First-principles data

bulk crystalline ScF<sub>3</sub> [Pm-3m], etch reaction ScF3(s) + PEt3(g) → ScF3(PEt3)(g) by r2SCAN+rVV10 → overall reaction energy per atom removed 2.27 eV
bulk crystalline PdCl<sub>2</sub> [Pnnm], etch reaction PdCl2(s) + HBr(g) → PdClBr(g) + HCl(g) by RPBE//r2SCAN+rVV10 (remark: only r2SCAN+rVV10 has a lab check's verdict; another spin state is close in energy) → overall reaction energy per atom removed 1.17 eV
fluorinated monoclinic HfO2(-111), with 18.3 F per nm², reaction Hf* + 4 F* + Sn(acac)2(g) → Hf vacancy + HfF3(acac)(g) + SnF(acac)(g) at a top Hf atom (originally bonded to 6 F; already out on the surface, 6.3 Å from its lattice site), in a rebuilt form of the surface, 1.31 nm² cell by HSE06-D3(BJ)//r2SCAN+rVV10 (remark: r2SCAN+rVV10 missed its lab check on which materials etch; the surface has many rebuilt forms, and lower ones may exist; the surface is metastable, as it has a lower form) → overall reaction energy per atom removed 1.94 eV
bulk crystalline FeCl<sub>2</sub> [C2/m], etch reaction FeCl2(s) + 2 CH3CN(g) → FeCl2(CH3CN)2(g) by HSE06-D3(BJ)//r2SCAN+rVV10 (remark: only r2SCAN+rVV10 has a lab check's verdict) → overall reaction energy per atom removed 0.57 eV
α-AlF<sub>3</sub>(01-12) at its sixfold-coordinated site, reaction Al* + 3 F* + 2 CH4(g) → Al vacancy + AlF(CH3)2(g) + 2 HF(g) at a top Al atom (originally bonded to 6 F), 1.92 nm^2 surface supercell by HSE06-D3(BJ)//r2SCAN+rVV10 (remark: r2SCAN+rVV10 missed its lab check on which materials etch) → overall reaction energy per atom removed 8.84 eV
HfF<sub>4</sub> (100), reaction Hf* + 4 F* + 4 CF3COOH(g) → Hf vacancy + Hf(CF3COO)4(g) + 4 HF(g) at a top Hf atom (originally bonded to 6 F), 1.52 nm^2 surface supercell by rev-vdW-DF2//r2SCAN+rVV10 (remark: r2SCAN+rVV10 missed its lab check on which materials etch) → overall reaction energy per atom removed 3.61 eV
bulk CuCl2 [C2/m], etch reaction CuCl2(s) + iPrOH(g) → CuCl(OiPr)(g) + HCl(g) by RPBE//r2SCAN+rVV10 (remark: only r2SCAN+rVV10 has a lab check's verdict) → overall reaction energy per atom removed 1.07 eV
HfOF<sub>2</sub> (amorphous), reaction Hf* + 4 F* + C2H6(g) → Hf vacancy + HfF3(C2H5)(g) + HF(g) at a top Hf atom (originally bonded to 6 F), 1.39 nm^2 surface supercell by r2SCAN+rVV10 (remark: this method missed its lab check on which materials etch; one site of one small amorphous model) → overall reaction energy per atom removed 5.30 eV
β-ZrF<sub>4</sub>(100) bearing one additional ZrF<sub>4</sub> unit, reaction Zr* + 4 F* + 3 Hdmae(g) → ZrF(dmae)3(g) + 3 HF(g) (dmae = 2-dimethylaminoethoxide) at the added Zr atom (originally bonded to 6 F), 1.54 nm^2 surface supercell by HSE06-D3(BJ)//r2SCAN+rVV10 (remark: r2SCAN+rVV10 missed its lab check on which materials etch) → overall reaction energy per atom removed 1.81 eV
bulk crystalline LiF [Fm-3m], etch reaction LiF(s) + Htfac(g) → Li(tfac)(g) + HF(g) (tfac = trifluoroacetylacetonate) by rev-vdW-DF2//r2SCAN+rVV10 (remark: only r2SCAN+rVV10 has a lab check's verdict) → overall reaction energy per atom removed 1.95 eV
SnF<sub>4</sub> (001), reaction Sn* + 4 F* + 4 HNMe2(g) → Sn vacancy + Sn(NMe2)4(g) + 4 HF(g) at a top Sn atom (originally bonded to 6 F), 1.65 nm^2 surface supercell by ωB97M-V//r2SCAN+rVV10 (remark: r2SCAN+rVV10 missed its lab check on which materials etch) → overall reaction energy per atom removed 6.43 eV
GaF<sub>3</sub> (amorphous), reaction Ga* + 3 F* + NH3(g) → Ga vacancy + GaF3(NH3)(g) at a top Ga atom (originally bonded to 5 F), 1.39 nm^2 surface supercell by rev-vdW-DF2//r2SCAN+rVV10 (remark: not checked against measurements; one site of one small amorphous model) → overall reaction energy per atom removed 0.91 eV
bulk crystalline Ga<sub>2</sub>O<sub>3</sub> [C2/m], etch reaction 1/2 Ga2O3(s) + 3 HCl(g) + CH3CN(g) → GaCl3(CH3CN)(g) + 1.5 H2O(g) by HSE06-D3(BJ)//r2SCAN+rVV10 (remark: only r2SCAN+rVV10 has a lab check's verdict) → overall reaction energy per atom removed -1.04 eV
CuCl (110), reaction Cu* + Cl* + CNCH3(g) → Cu vacancy + CuCl(CNCH3)(g) at a top Cu atom (originally bonded to 3 Cl), 1.60 nm^2 surface supercell by r2SCAN+rVV10 (remark: not checked against measurements; the whole slab distorted, so it may not be the real surface) → overall reaction energy per atom removed 0.29 eV
bulk crystalline SnO<sub>2</sub> [P42/mnm], etch reaction SnO2(s) + 4 CF3COOH(g) → Sn(CF3COO)4(g) + 2 H2O(g) by rev-vdW-DF2//r2SCAN+rVV10 (remark: only r2SCAN+rVV10 has a lab check's verdict) → overall reaction energy per atom removed 0.42 eV
adsorbate-free CuO(111), reaction Cu* + 2 HCl(g) + 2 NH3(g) → Cu vacancy holding 2 H + CuCl2(NH3)2(g) at a top Cu atom (originally bonded to 3 O), 1.39 nm^2 surface supercell by r2SCAN+rVV10 (remark: not checked against measurements; another spin state is close in energy; r2SCAN+rVV10 distorts this crystal's cell) → overall reaction energy per atom removed -2.62 eV
bare bixbyite Y<sub>2</sub>O<sub>3</sub>(111) surface, reaction Y* + 3 Hacnac(g) → Y vacancy holding 3 H + Y(acnac)3(g) (acnac = 4-iminopent-2-en-2-olate) at a top Y atom (originally bonded to 5 O), 1.94 nm^2 surface supercell by RPBE//r2SCAN+rVV10 (remark: r2SCAN+rVV10 missed its lab check on which materials etch) → overall reaction energy per atom removed -0.48 eV
bulk CaO [Fm-3m], etch reaction CaO(s) + 2 HCl(g) + CO(g) → CaCl2(CO)(g) + H2O(g) by HSE06-D3(BJ)//r2SCAN+rVV10 (remark: only r2SCAN+rVV10 has a lab check's verdict) → overall reaction energy per atom removed 0.66 eV
bulk crystalline MnCl<sub>2</sub> [R-3m], etch reaction MnCl2(s) + 2 CH3SH(g) → Mn(SCH3)2(g) + 2 HCl(g) by rev-vdW-DF2//r2SCAN+rVV10 (remark: only r2SCAN+rVV10 has a lab check's verdict) → overall reaction energy per atom removed 3.23 eV
bulk crystalline LaCl<sub>3</sub> [P63/m], etch reaction LaCl3(s) + 2 HBr(g) → LaClBr2(g) + 2 HCl(g) by HSE06-D3(BJ)//r2SCAN+rVV10 (remark: only r2SCAN+rVV10 has a lab check's verdict) → overall reaction energy per atom removed 3.50 eV
InF<sub>3</sub> (01-12), reaction In* + 3 F* + 2 Htfac(g) → In vacancy + InF(tfac)2(g) + 2 HF(g) (tfac = trifluoroacetylacetonate) at a top In atom (originally bonded to 6 F), 1.17 nm^2 surface supercell by r2SCAN+rVV10 (remark: this method missed its lab check on which materials etch) → overall reaction energy per atom removed 3.76 eV
YF<sub>3</sub>(010) with a single extra YF<sub>3</sub> formula unit, reaction Y* + 3 F* + Hhfac(g) → YF2(hfac)(g) + HF(g) at the added Y atom (originally bonded to 6 F), 1.66 nm^2 surface supercell by HSE06-D3(BJ)//r2SCAN+rVV10 (remark: r2SCAN+rVV10 missed its lab check on which materials etch) → overall reaction energy per atom removed 2.50 eV
NiF<sub>2</sub> (110), reaction Ni* + 2 F* + HBr(g) → Ni vacancy + NiFBr(g) + HF(g) at a top Ni atom (originally bonded to 5 F), 1.20 nm^2 surface supercell by rev-vdW-DF2//r2SCAN+rVV10 (remark: r2SCAN+rVV10 missed its lab check on which materials etch; its electronic state is in doubt) → overall reaction energy per atom removed 3.37 eV
chlorinated m-HfO<sub>2</sub>(-111), Cl areal density 9.2 × 10¹⁴ cm⁻², reaction Hf* + 4 Cl* + 4 H2O(g) → Hf vacancy + Hf(OH)4(g) + 4 HCl(g) at a top Hf atom (originally bonded to 4 O and 3 Cl), 1.31 nm^2 surface supercell by HSE06-D3(BJ)//r2SCAN+rVV10 (remark: r2SCAN+rVV10 missed its lab check on which materials etch; includes the strain of a crowded layer; may include a rearrangement of the surface) → overall reaction energy per atom removed 3.50 eV